{"compound": "(100) copper molybdate-III surface", "system": "4.6 Å thin film", "method": "DFT-HSE06", "remark": "not the ground state", "maximum atom-resolved spin moment [Bohr magnetons]": 0.367}
{"compound": "(0001) D019 Co3Pt surface", "system": "8.2 Å thin film", "method": "r2SCAN+rVV10", "maximum atom-resolved spin moment [Bohr magnetons]": 2.091}
{"compound": "CmCl3", "space_group": "P63/m", "system": "(0001) surface, 4.1 Å film", "method": "r2SCAN+SOC", "maximum atom-resolved spin moment [Bohr magnetons]": 6.544, "largest orbital moment magnitude on any atom [Bohr magnetons]": 0.194}
{"compound": "Ho2CN2O2", "space_group": "P-3m1", "method": "DFT-r2SCAN", "maximum atom-resolved spin moment [Bohr magnetons]": 3.930}
{"compound": "S4O15I2", "space_group": "P1", "system": "Se dopant on an I site (site 1 of 2), dopant: Se, 25%", "method": "optB88-vdW", "remark": "doubtful: differences from other cells or methods may come from unequal k-meshes, smearings or other settings", "maximum atom-resolved spin moment [Bohr magnetons]": 0.487}
{"compound": "CdCoC2O6", "space_group": "R-3", "method": "DFT-PBEsol", "maximum atom-resolved spin moment [Bohr magnetons]": 2.557}
{"compound": "MnBiS2Cl", "space_group": "Pnma", "system": "(010) surface, 5.7 Å film", "method": "DFT-HSE06", "remark": "not the ground state", "maximum atom-resolved spin moment [Bohr magnetons]": 4.524}
{"compound": "(010) WRh2Co surface", "space_group": "Ama2", "system": "9.2 Å thin film", "method": "DFT-r2SCAN", "remark": "doubtful", "maximum atom-resolved spin moment [Bohr magnetons]": 1.417}
{"compound": "NaCeSe2", "space_group": "R-3m", "method": "DFT-HSE06", "maximum atom-resolved spin moment [Bohr magnetons]": 0.989}
{"compound": "Cs2ReFBr5", "space_group": "I4mm", "system": "(100) surface, 11.2 Å film", "method": "DFT-r2SCAN", "remark": "not the ground state", "maximum atom-resolved spin moment [Bohr magnetons]": 1.619}
{"compound": "hexagonal lithium peroxide", "space_group": "P63/mmc", "system": "Cu dopant on a Li site (site 2 of 2), sublattice concentration 1/16", "method": "DFT-r2SCAN", "maximum atom-resolved spin moment [Bohr magnetons]": 0.198}
{"compound": "(001) NaRuPb2O6 surface", "space_group": "P21/c", "system": "4.0 Å thin film", "method": "DFT-HSE06", "maximum atom-resolved spin moment [Bohr magnetons]": 0.503}
{"compound": "Na2AuCoO4", "space_group": "Amm2", "system": "(010) surface, 9.0 Å film", "method": "DFT-r2SCAN", "remark": "not the ground state", "maximum atom-resolved spin moment [Bohr magnetons]": 1.631}
{"compound": "CsCrTe2", "space_group": "R-3m", "system": "(11-20) surface, 4.1 Å film", "method": "DFT-r2SCAN", "maximum atom-resolved spin moment [Bohr magnetons]": 3.413}
{"compound": "CsK2Cr3Te6", "space_group": "C2/m", "method": "B3LYP", "maximum atom-resolved spin moment [Bohr magnetons]": 3.310}
{"compound": "NaMgCuF6", "space_group": "P312", "system": "(11-20) surface, 10.3 Å film", "method": "DFT-r2SCAN", "remark": "doubtful: the run may have ended in a false, metastable or unconverged electronic or spin state", "maximum atom-resolved spin moment [Bohr magnetons]": 1.226}